First-principles data

Crystal & Case & Method & Remark & Result \\
\hline
Si(OEt)4 adsorbed on Ir(111), with a quarter layer of O in fcc hollows (2×2) & molecular adsorption, coverage 0.98 nm⁻² & rev-vdW-DF2 & not checked against measurements; at best metastable, as a reacted form is lower in r2SCAN+rVV10 & electronic adsorption energy ΔE_ads, exothermic negative -1.20 eV \\
HCHO/a-HfO₂ with 6.7 surface OH groups per nm² & molecular adsorption, coverage 0.84 nm⁻² & rev-vdW-DF2//r2SCAN+rVV10 & not checked against measurements; one small patch, and a learned potential made the glass; at best metastable, as a reacted form is lower in r2SCAN+rVV10; a bond of the surface opens & electronic adsorption energy ΔE_ads, exothermic negative -0.80 eV \\
AlMe3 adsorbed on Si(100)-(2×1), with one Cl on each dimer atom & coverage 0.85 per nm², intact & r2SCAN+rVV10 & not checked against measurements; counts from the monomer, though the vapour can be largely dimers; at best metastable, as a reacted form is lower in r2SCAN+rVV10 & electronic adsorption energy ΔE_ads, exothermic negative -0.38 eV \\
AlMe2(OiPr) adsorbed on amorphous SiO2 with 4.1 Si-CH3 per nm² & coverage 0.69 per nm², intact & rev-vdW-DF2//r2SCAN+rVV10 & not checked against measurements; one small patch, and a learned potential made the glass; counts from the monomer, though the vapour can be largely dimers & electronic adsorption energy ΔE_ads, exothermic negative -0.97 eV \\
CH₄ adsorbed on the bare (0001) facet of Ti & molecular adsorption, coverage 0.84 nm⁻² & rev-vdW-DF2 & the same calculation in r2SCAN+rVV10 missed its lab check; the program warned about an electronic state & electronic adsorption energy ΔE_ads, exothermic negative -0.20 eV \\
AlMe2Cl adsorbed on β-Si3N4(10-10) with 4.5 NH2 and 4.5 NH per nm² & coverage 0.76 per nm², intact & HSE06-D3//r2SCAN+rVV10 & not checked against measurements; counts from the monomer, though the vapour can be largely dimers & electronic adsorption energy ΔE_ads, exothermic negative -2.09 eV \\
CH₃C(CH₂)CH₃(ads) on W(110) & - & optB88-vdW//rev-vdW-DF2 & the same calculation in rev-vdW-DF2 missed its lab check & adsorbate binding energy (negative = attractive) -1.58 eV; formation energy relative to CH₄(g) and H₂(g) 1.69 eV \\
SiH4 adsorbed on bare RuO2(110) & coverage 0.85 per nm², intact & vdW-DF2 & the same calculation in r2SCAN+rVV10 missed its lab check; at best metastable, as a reacted form is lower in r2SCAN+rVV10 & electronic adsorption energy ΔE_ads, exothermic negative -0.26 eV \\